Formula & Case & Method & Remark & Result \\
\hline
substitutional C on the Si sublattice at the Σ5 (210)/[001] STGB in fluorite NiSi$_2$ & area per solute atom of 1.30 nm² & DFT (r2SCAN) & not checked against measurements; the cut leaves faces that lie above the crystal's plain ones & Δ(2γ_int) per solute atom in the Rice-Wang model, solute at its most stable site on either fracture surface (negative = embrittling) 0.18 eV; change in work of separation per area, solute in the most favourable surface site on either side of the fracture 0.02 J/m²; ΔE$_{seg}$,surf vs substitutional site in bulk NiSi$_2$, most stable site on either fracture surface, negative if bound -2.13 eV \\
Al at the Σ5 (001) twist grain boundary in fcc Ir & area per solute atom of 0.74 nm² & DFT (r2SCAN) & only its sign was checked against measurements & Δ(2γ_int) per solute atom in the Rice-Wang model, solute at its most stable site on either fracture surface (negative = embrittling) -0.37 eV; change in work of separation per area, solute in the most favourable surface site on either side of the fracture -0.08 J/m² \\
Ti at the hcp Ru (21-31) twin grain boundary & area per solute atom of 0.93 nm² & DFT (r2SCAN) & only its sign was checked against measurements; the host has moments that may be an artifact & Δ(2γ_int) per solute atom in the Rice-Wang model, solute at its most stable site on either fracture surface (negative = embrittling) -0.36 eV; change in work of separation per area, solute in the most favourable surface site on either side of the fracture -0.06 J/m² \\
C interstitial at the (011) twin boundary of C54-type TiSi$_2$ & 1 solute atom per 1.13 nm², axes chosen with a < b < c & DFT (PBEsol) & not checked against measurements; the fracture surfaces are metastable & Δ(2γ_int) per solute atom in the Rice-Wang model, solute at its most stable site on either fracture surface (negative = embrittling) -2.18 eV \\
Cl substituting for Si at the (211) twin boundary in C11b MoSi2 & one solute atom per 0.85 nm² & DFT (PBEsol) & not checked against measurements & Rice-Wang strengthening energy per solute atom (positive = strengthening, negative = embrittling), solute left at its as-cleaved site -2.38 eV \\
carbon at the Σ7 (111) twist boundary in face-centered cubic copper & area per solute atom of 1.16 nm² & RPBE & only its sign in r2SCAN was checked against measurements & Δ(2γ_int) per solute atom in the Rice-Wang model, solute at its most stable site on either fracture surface (negative = embrittling) 0.22 eV \\
Σ5 (310)[001] symmetric tilt CSL boundary in L1₂ Al$_3$Sc with Al substituted by P & area per solute atom of 1.06 nm² & RPBE & not checked against measurements & Rice-Wang strengthening energy per solute atom (positive = strengthening, negative = embrittling), solute left at its as-cleaved site -0.12 eV \\
Cl substituting for Mo at the coincidence interface of tetragonal MoSi2(110) with β-Si3N4(0001) & areal solute density 1/0.53 nm⁻², commensurate 3:1 surface cells, θ = 29.9°, ε(Si$_3$N$_4$) = 3.1%, 2.8% & RPBE & the same calculation in r2SCAN missed its lab check; an idealized interface, with no sites tried inside the Si3N4; the fracture surfaces are metastable; includes a transfer of charge that parted faces wouldn't have & Δ(2γ_int) per solute atom in the Rice-Wang model, solute on the Si$_3$N$_4$ fracture surface (negative = embrittling) -1.16 eV \\